Calculated properties

- β-Si₃N₄ (0001) surface with NH₂ and NH densities of 6.0 and 6.0 nm⁻², respectively, reaction N-H* + SiH(NMe2)3 → N-Si(NMe2)3* + H2 (first ligand exchange), A = 1.50 nm² per surface cell: RPBE//r²SCAN+rVV10 (remark: not checked against measurements) adsorption energy before reaction, E(adsorbed) − E(separated) 0.44 eV, reaction energy from separated reactants to separated products 0.89 eV, product-complex energy relative to the separated reactants (products adsorbed, not yet desorbed) 1.73 eV
- α-cristobalite SiO₂(101) surface with a single-silanol density of 4.9 nm⁻², reaction O-H* + SiH3(NSi2H6) → O-SiH3* + disilazane (first ligand exchange), A = 1.63 nm² per surface cell: ωB97M-V//r²SCAN+rVV10 with a CCSD(T) cluster correction (remark: not checked against measurements) adsorption energy before reaction, E(adsorbed) − E(separated) -0.52 eV, reaction energy from separated reactants to separated products -0.51 eV, product-complex energy relative to the separated reactants (products adsorbed, not yet desorbed) -0.97 eV, energy cost of desorbing the gaseous product from the surface 0.46 eV
- Cl-covered Si(001)-2×1, reaction Si2H6(g) + Cl* → SiH3* + SiH3Cl(g) (exchange with a surface group; the two bonds swap partners) at a surface Ge atom next to Ge, A = 2.36 nm² per surface cell: ωB97M-V//r²SCAN+rVV10 (remark: not checked against measurements) adsorption energy before reaction, E(adsorbed) − E(separated) -0.26 eV, reaction energy from separated reactants to separated products -0.83 eV, product-complex energy relative to the separated reactants (products adsorbed, not yet desorbed) -0.86 eV
- strained Si(001)-2x1:Cl (+1.5% in-plane, negative for compression), reaction SiCl2(g) + Cl* → SiCl3* (insertion in a surface bond) at a surface Si atom, A = 2.44 nm² per surface cell: ωB97M-V//r²SCAN+rVV10 (remark: not checked against measurements) adsorption energy before reaction, E(adsorbed) − E(separated) -0.31 eV, reaction energy relative to the separated reactants -1.59 eV
- clean Ge(001)-2×1, reaction GeH4(g) → GeH3* + H* (dissociative adsorption; GeH3 goes to the P atom and H to the Ge atom) at the two atoms of one dimer (bare Ge and bare P), 2.56 nm² cell: r²SCAN+rVV10 (remark: not checked against measurements) adsorption energy before reaction, E(adsorbed) − E(separated) -0.33 eV, reaction energy relative to the separated reactants -1.34 eV
- GaN (0001) growth surface, 2×2, with N adatoms and H surface coverage, reaction B(C2H5)3(g) + H* → B(C2H5)2* + C2H6(g) (exchange with a surface group; the molecule's C atom bonds to the surface group's H atom, and the rest of the molecule stays on the surface) at a surface N adatom, A = 1.05 nm² per surface cell: r²SCAN+rVV10 (remark: not checked against measurements) adsorption energy before reaction, E(adsorbed) − E(separated) -1.39 eV, reaction energy from separated reactants to separated products -1.38 eV, product-complex energy relative to the separated reactants (products adsorbed, not yet desorbed) -1.74 eV, energy cost of desorbing the gaseous product from the surface 0.36 eV
- hydroxylated monoclinic HfO2(001), with 7.6 bridging OH per nm², reaction O-H* + WF6 → O-WF5* + HF (first ligand exchange), in-plane supercell area of 1.06 nm²: RPBE//r²SCAN+rVV10 (remark: not checked against measurements) E(pre-reaction complex) − E(surface) − E(gas-phase reactant) 0.22 eV, reaction energy from separated reactants to separated products at the most favorable site found 0.09 eV
- fluorinated anatase TiO2(101), with 10.3 F per nm², ligand transfer F* + Si(CH3)4 → CH3* + SiF(CH3)3, which hands CH3 to a top Ti atom (originally bonded to 4 O and 2 F), 1.16 nm² cell: RPBE//r²SCAN+rVV10 (remark: not checked against measurements) E_ads of the reactant prior to reaction (more negative = stronger binding) 0.24 eV, reaction energy from the separated reactants to the separated products 0.52 eV, final-state energy before desorption, relative to the separated reactants 0.71 eV, desorption energy of the gaseous reaction product -0.19 eV
- fluorinated α-Al2O3(0001), with 15.3 F per nm², ligand transfer F* + AlCl(CH3)2 → CH3* + AlFCl(CH3), which hands CH3 to a top Al atom (originally bonded to 3 O and 3 F), 1.37 nm² cell: rev-vdW-DF2//r²SCAN+rVV10 (remark: not checked against measurements) E_ads of the reactant prior to reaction (more negative = stronger binding) -0.34 eV, energy change of reaction at infinite separation of reactants and products, using the lowest-energy form of the surface found 0.93 eV
- otherwise hydrogen-covered (000-1) face of 4H-SiC with bilayer steps, reaction C2H2(g) → C2H2* (addition to dangling bonds; one C atom bonds to each site) at an atom of a step's edge and a top atom bonded to it (bare Si and bare C), A = 2.62 nm² per surface cell: HSE06-D3(BJ)//r²SCAN+rVV10 (remark: not checked against measurements) adsorption energy before reaction, E(adsorbed) − E(separated) -0.46 eV, reaction energy relative to the separated reactants -3.02 eV
- otherwise hydrogen-terminated silicon (001)-(2×1) with one arsenic atom just below the adsorption site, reaction Ge2H6(g) → GeH3* + GeH3* (dissociative adsorption) at the two atoms of one dimer (bare Si and bare Si), A = 2.36 nm² per surface cell: r²SCAN+rVV10 (remark: not checked against measurements) adsorption energy before reaction, E(adsorbed) − E(separated) -0.42 eV, reaction energy relative to the separated reactants -1.76 eV
- α-AlF3(01-12) with one added AlF3 unit, ligand transfer F* + SiCl4 → Cl* + SiFCl3, which hands Cl to the added Al atom (originally bonded to 5 F; already with 2 Cl in place of as many F), 1.92 nm² cell: r²SCAN+rVV10 (remark: not checked against measurements) E_ads of the reactant prior to reaction (more negative = stronger binding) -0.69 eV
- bare W(110), reaction H2O → OH* + H* (dissociative adsorption), 1.13 nm² cell: r²SCAN+rVV10 (remark: not checked against measurements) adsorption energy before reaction, E(adsorbed) − E(separated) -0.86 eV, reaction energy relative to the separated reactants -2.16 eV, reaction energy ΔE, separated reactants → product, at the most favorable site found -2.35 eV
- clean Ge(001)-(2×1) surface, reaction GeCl4(g) → GeCl3* + Cl* (dissociative adsorption; the two halves go to facing atoms of two dimer rows) at whichever two nearby dimer atoms give the lowest path (bare Ge and bare Ge), A = 2.56 nm² per surface cell: rev-vdW-DF2//r²SCAN+rVV10 (remark: not checked against measurements) adsorption energy before reaction, E(adsorbed) − E(separated) -0.43 eV, reaction energy relative to the separated reactants -1.94 eV, reaction energy ΔE, separated reactants → product, at the most favorable site found -2.24 eV
- (100) face of β-ZrF₄, ligand transfer F* + Al(CH3)3 → CH3* + AlF(CH3)2, which hands CH3 to a top Zr atom (originally bonded to 6 F), surface area of 1.54 nm² per cell: r²SCAN+rVV10 (remark: not checked against measurements) E_ads of the reactant prior to reaction (more negative = stronger binding) -1.41 eV, reaction energy from the separated reactants to the separated products 0.24 eV, final-state energy before desorption, relative to the separated reactants -1.71 eV, desorption energy of the gaseous reaction product 1.96 eV